First-principles data

MACE-MPA-0+D3(BJ) (machine-learned potential) run on ScGa₂AlO₆ (R3) finished: formation enthalpy = -2.76 eV per atom
PW91 run on AlB₂N₂P (P3m1) (remark: doubtful: it includes the strain energy of another functional's geometry) finished: formation enthalpy = -0.78 eV per atom
DFT-PBEsol run on CoNbAl6 (C2/m) (remark: doubtful: it includes the strain energy of another functional's geometry) finished: formation enthalpy = -0.26 eV per atom
MACE-MPA-0 (machine-learned potential) run on Al2NP (P3m1) (remark: doubtful: it includes the strain energy of another functional's geometry) finished: formation enthalpy = -0.51 eV per atom
AM05 run on Na₂CuBr₃ (P3̄m1) (remark: doubtful: it includes the strain energy of another functional's geometry) finished: formation enthalpy = -1.04 eV per atom
DFT-PBE run on InGaSeTe (P4/mmm) finished: formation enthalpy = -0.28 eV per atom
PET-OMat-S+D3(BJ) (machine-learned potential) run on YScGa₂N₄ (I4̄) finished: formation enthalpy = -1.06 eV per atom
DFT-PBE run on CuAgBr₂ (R3m) (remark: doubtful: it includes the strain energy of another functional's geometry) finished: formation enthalpy = -0.34 eV per atom